Simulation summary

r2SCAN with HSE06 band edges predicts that GaN(000-1) contacted by YCo5 (remark: this method failed its lab check) has a Schottky barrier height for electrons of 0.99 eV and a Schottky barrier height for holes of 2.16 eV.

r2SCAN with HSE06 band edges gives BP(001) contacted by Pd2Si (remark: this method failed a lab check: a barrier's change between two contacts on one III–V crystal; this method failed a lab check: a barrier's change between two nitrides or other such compounds on Si or Ge) a Schottky barrier height for electrons of 1.45 eV and a Schottky barrier height for holes of 0.50 eV.

r2SCAN with hybrid band edges predicts that a film of La2Sr2O5 on 4H-SiC (remark: a learned potential made the glass; this method failed a lab check: barrier for electrons) has a ΔE_c (barrier for electrons) of -0.106 eV.

r2SCAN+rVV10 with HSE06 band edges gives BP(110) [F-43m] with an YGe(001) [Cmcm] overlayer (remark: this method failed a lab check: a barrier's change between two metals on one substrate) a Schottky barrier height for electrons of 1.30 eV and a Schottky barrier height for holes of 0.65 eV.

r2SCAN+rVV10 with HSE06 band edges gives Cs2O(0001) [R-3m] with a LaPd3(100) [Pm-3m] overlayer (remark: this method failed a lab check: a barrier's change between two metals on one substrate) a Schottky barrier height for electrons of 1.67 eV and a Schottky barrier height for holes of 0.60 eV.

r2SCAN+rVV10 with HSE06 band edges predicts that single-layer GaS/PtTe (remark: this method failed a lab check: a barrier's change between two contacts, against spectra) has a Schottky barrier height for electrons of 1.171 eV and a Schottky barrier height for holes of 2.104 eV.

r2SCAN+rVV10 with HSE06 band edges gives Pm-3m ScPt(110) on P21/c La2Si2O7(011) (remark: this method failed a lab check: a barrier's change between two metals on one substrate) a Schottky barrier height for electrons of 2.24 eV and a Schottky barrier height for holes of 4.71 eV.

r2SCAN+rVV10 with HSE06 band edges predicts that CdP2(100) [Pna21] with a TiAlN2(001) [P4/mmm] [rock salt (100)] overlayer (remark: this method failed a lab check: a barrier's change between two metals on one substrate) has a Schottky barrier height for electrons of 0.66 eV and a Schottky barrier height for holes of 1.45 eV.